amorphous phase of Y2Si2O7, one Ar atom, at one cell's lowest site, centred 2.52 Å from the nearest atom of the undisturbed glass, closest contact Ar to O 2.70 Å, at rest
functional: r²SCAN+rVV10
remark: a learned potential made the glass
harmonic wavenumber of the guest with the glass held still (highest mode): 200 cm-1
harmonic wavenumber of the guest with the glass held still (2nd highest mode): 160 cm-1
harmonic wavenumber of the guest with the glass held still (3rd highest mode): 90 cm-1

m-ZrO2, carbon-on-oxygen substitution, on the O site with 3 Zr neighbours at a mean 2.09 Å, net spin 1 μB at charge +1 and 0 μB at charge 0, in a metastable form at charge 0
functional: HSE06 hybrid DFT
remark: one charge is never the lowest (negative U); the host also self-traps holes; such barriers missed their lab check, and real ones can be far lower
classical capture barrier from the configuration-coordinate curves (hole capture at charge 0): 1.42 eV
Marcus capture barrier (hole capture at charge 0): 1.44 eV

α-cristobalite SiO2(101) with 4.9 single silanols per nm², band of the O-H stretch of OH bonded to Si (2 modes per cell) at the reacting site after the step O-SiMe3* + WF6 → O-WF5* + SiMe3F (earlier: SiMe3(NMe2) binds at O-H and loses NMe2 as HNMe2), 1.6 nm² cell
functional: rev-vdW-DF2
remark: such values missed their lab check in r2SCAN+rVV10; the product may have lower forms
harmonic wavenumber (intensity-weighted mean): 3682 cm-1

hydroxylated α-Al2O3(0001) slab bearing 15.3 bridging OH per square nanometer of surface, band of the symmetric C-H stretch of CH3 bonded to Si (3 modes per cell) at the reacting site before the step O-SiMe3* + ZnEt2 → O-ZnEt* + SiMe3Et (earlier: SiMe3(NMe2) binds at O-H and loses NMe2 as HNMe2), 1.4 nm² cell
functional: r²SCAN+rVV10
remark: such values missed their lab check in r2SCAN+rVV10
harmonic wavenumber (intensity-weighted mean): 2998 cm-1
anharmonic wavenumber (Morse estimate): 2870 cm-1
harmonic wavenumber with D in place of H: 2154 cm-1

cubic Ir (Fm-3m, #225), brittle cleavage along a (111) sheet of Re solutes occupying Ir lattice sites, 3.91 Re per nm² or 1 per 4 primitive cells of the plane, neutral cell, cut between atomic planes 2.22 Å apart
functional: PBEsol on rescaled r²SCAN geometries
remark: the same calculation in r2SCAN missed its lab check
change in the relaxed work of separation per Re atom (its segregation energy from the crystal to the new surface, negative if it embrittles): 0.39 eV
relative change in the relaxed work of separation (from the pure crystal's): 4.6 %

shorted parallel-plate capacitor made of (0001)-oriented WZ Ga0.67Sc0.33N and (111)-oriented, silicon-terminated CoSi2 electrodes, 8 cation planes thick, ordered alloy with zigzag chains of the rarer cation, fluorite-type CoSi2 strained to fit the film, abrupt single-domain model, planes counted from the interface that the polarization points away from
functional: r²SCAN+rVV10
remark: not checked against measurements
mean cation Bader charge in cation plane 1: 1.67 e
mean cation Bader charge in cation plane 2: 1.69 e
mean cation Bader charge in cation plane 3: 1.69 e
mean cation Bader charge in cation plane 4: 1.70 e
mean cation Bader charge in cation plane 5: 1.70 e
mean cation Bader charge in cation plane 6: 1.69 e

single Co adatom on the Ta(110) surface whose outermost layer is one-quarter Ti
functional: transition-state theory on PBEsol
remark: not checked against measurements; functionals disagree on its spin; the added element's arrangement is assumed; the prefactor is assumed, and may be tenfold off
rate per path of exchange with a surface atom (25 °C): 1.6e-06 s⁻¹
rate per path of exchange with a surface atom (100 °C): 0.0067 s⁻¹
rate per path of exchange with a surface atom (250 °C): 93 s⁻¹
rate per path of exchange with a surface atom (400 °C): 18000 s⁻¹

In-La co-doped h-BN-like AlN (4.17% In, 4.17% La of cation sites), constrained to be planar, stress-free, one quasi-random Al44In2La2N48 cell
functional: DFT-LDA
remark: not checked against measurements
energy relative to the wurtzite phase: 235.1 meV per formula unit

the reaction CHCHCH* → CHCHC* + H* on Al-terminated NiAl(100)
functional: r²SCAN+rVV10//rev-vdW-DF2
remark: not checked against measurements
reaction energy (each species adsorbed separately): 1.07 eV

amorphous Ga-Zn oxide (Ga:Zn = 5:1), Ga atom (bonded to 5 O at 1.86 to 2.04 Å) (the higher in coupling of 2 such), defect-free, quenched sample 8
functional: LAK on r²SCAN geometries
remark: such values missed their lab check; a learned potential made the glass
quadrupole coupling C_Q of ⁷¹Ga: 12.1 MHz

amorphous In-Ga oxide (In:Ga = 1:1), O atom (neighbours Ga at 1.90 Å (which has 4 O), Ga at 1.94 Å (4 O), Ga at 2.03 Å (6 O), In at 2.38 Å (6 O); 3.9 Å from the defect) at an O vacancy (charge +2; the missing O was bonded to 3 Ga; nearest metals Ga at 2.2 Å, Ga at 2.2 Å, Ga at 2.8 Å, Ga at 2.9 Å and Ga at 3.5 Å), 1 eV broadening, energy scale calibrated to ZnO's measured peak
functional: r²SCAN with half a core hole
remark: not checked against measurements; a learned potential made the glass
peak cross-section of the O K-edge absorption (1st of 2 peaks): 1.34 Mb
peak cross-section of the O K-edge absorption (2nd of 2 peaks): 1.19 Mb

amorphous oxide of In and Zn in the atomic ratio 5:1, O atom (neighbours In at 2.12 Å (which has 6 O), In at 2.15 Å (5 O), In at 2.16 Å (6 O), In at 2.22 Å (6 O)), defect-free, quenched sample 1, 1 eV broadening, energy scale calibrated to ZnO's measured peak
functional: r²SCAN with a full core hole
remark: such values missed their lab check; a learned potential made the glass
onset of the O K-edge absorption (where the cross-section reaches 0.25 Mb): 531.67 eV
centroid of the O K-edge absorption (over 528 to 548 eV): 538.32 eV
peak energy of the O K-edge absorption (1st of 2 peaks): 533.2 eV
peak energy of the O K-edge absorption (2nd of 2 peaks): 538.4 eV

orthorhombic PdSi (Pnma, #62), freestanding NW (wire axis ∥ [001], D = 0.61 nm), 12 atoms per repeat, as Pd6Si6
functional: PBEsol on rescaled r²SCAN geometries
remark: not checked against measurements
excess energy over the bulk crystal (0 K): 1.085 eV/atom
excess energy per nominal surface area (0 K): 1.80 J/m²

amorphous phase of LaAlO3, reaction Al-O + HCl → Al-Cl + H-O of one molecule with one Al-O bond, at one 1.73 Å bond picked as typical, with the attacked Al bonded to 4 O, and the leaving O to 2 Al and 2 La at angles of 84°, 118° and 131° to the bond
functional: r²SCAN+rVV10
remark: this method missed its lab check on reaction energies; a learned potential made the glass; other bonds change too; the search is unsure in glasses with a metal; the molecule falls apart with no barrier; the attacked bond doesn't fully break; includes a lasting rearrangement of the glass
reaction energy (from the free gas and the empty glass, negative if favourable): 0.67 eV

gas-phase dissociative ionization e⁻ + AsCl2(OiPr) → AsCl(OiPr)⁺ + Cl + 2 e⁻
functional: CCSD(T)//ωB97X-D3(BJ)
remark: not checked against measurements
thermochemical threshold energy at 0 K: 10.87 eV

saddle point for the gas-phase RhClF5 + HCl → RhCl2F4 + HF protonolysis reaction, quartet path
functional: ωB97X-D3(BJ)
magnitude of the imaginary frequency: 156 cm-1
Cl-Cl distance (additional bond between the two reactants): 2.51 Å
Cl-Cl Mayer bond order (additional bond between the two reactants): 0.44
total Hirshfeld charge on the first reactant's atoms: -0.09 e
net spin population on the first reactant's atoms: 2.39

near-interface V_W in a-HfO2/1L WS2, 3.1 Å into the monolayer WS2 from interface 2, at a site bonded to 6 S
functional: TASK
remark: one site in one model; the carrier is trapped on other atoms nearby; the same calculation in HSE06 missed its lab check
effective correlation energy U (charge -1): 0.58 eV
effective correlation energy U (charge -2): 0.57 eV

amorphous oxide with a metal composition of In:Ga:Zn = 3:1:1, In atom (neighbours O at 2.09, 2.09, 2.10, 2.16 and 2.21 Å; nearest metal Zn at 3.09 Å; 4.26 Å from the defect) at an O vacancy with one H 3.0 Å away (charge 0; as H on metal; the missing O was bonded to 2 In, 1 Ga and 1 Zn; the metals nearest to the vacant site are In at 2.0 Å, In at 2.1 Å, In at 2.5 Å, Zn at 2.6 Å and Ga at 3.2 Å)
functional: HSE06 on r²SCAN geometries
remark: a learned potential made the glass; this form is never the stable one in HSE06
net s spin on the atom (in its PAW sphere): 0.001 electrons
net p spin on the atom (in its PAW sphere): 0.001 electrons
net d spin on the atom (in its PAW sphere): 0.001 electrons

wurtzite AlN (P63mc, #186), magnesium-oxygen pair (Mg_Al–O_N), charge +1, spin 1/2, about Cs symmetry
functional: DD-PBE0 on HSE06 geometries
net spin on all the Al atoms: -0.01 electrons
net spin on all the Mg atoms: 0.03 electrons
net spin on all the N atoms: 0.98 electrons
net spin on all the O atoms: 0.00 electrons

cubic Y2O3 (Ia-3), Ti on Y's site, in its lowest form at each charge
functional: HSE06 hybrid DFT
remark: not checked against measurements
lowest principal value of the elastic dipole (positive if it expands the crystal) (charge +1, Fermi level at the valence band top): -15.4 eV
middle principal value of the elastic dipole (positive if it expands the crystal) (charge +1, Fermi level at the valence band top): -15.4 eV
highest principal value of the elastic dipole (positive if it expands the crystal) (charge +1, Fermi level at the valence band top): -11.5 eV

a single Fe adatom on bare MgO(100), unreacted with the surface
functional: HSE06+D3(BJ)//r²SCAN+rVV10
remark: the same calculation in r2SCAN+rVV10 missed its lab check
binding energy against the free atom (positive if bound): 1.44 eV

4H-SiC substrate with its polar faces covered by nitrided SiO2, N atom (bonded to 1 H at 1.03 Å and 3 Si at 1.91 to 1.95 Å; bonded to the added H; 0.8 Å into the 4H-SiC from the interface at the C face (000-1) of 4H-SiC) at interstitial H (charge +1; 0.2 Å into the amorphous SiO2 from the interface at the C face (000-1) of 4H-SiC) in a stack
functional: HSE06 ΔSCF
remark: atoms' shifts narrowly missed their lab check; one small model of the interface
core-level N 1s binding-energy shift (relative to the same atom without the defect): 2.72 eV

CH3C(CH)OH(a) → CH3C(CH)O(a) + H(a) on RuAl(110)-Al/Ru
functional: harmonic transition-state theory on optB88-vdW//rev-vdW-DF2
remark: the same calculation in rev-vdW-DF2 missed its lab check on barriers
log10 of the forward rate constant in s⁻¹ (200 °C): 8.2
log10 of the forward rate constant in s⁻¹ (300 °C): 9.0
log10 of the forward rate constant in s⁻¹ (400 °C): 9.6
log10 of the backward rate constant in s⁻¹ (300 °C, per site at unit coverages): 0.3

CH3OH(ads) → CH3O(ads) + H(ads) on chd-precovered (1.9 nm⁻²) Ru(0001), 1.59 nm² cell, chd: 1,3-cyclohexadiene
functional: rev-vdW-DF2
remark: not checked against measurements
reaction energy (each species adsorbed separately): -0.57 eV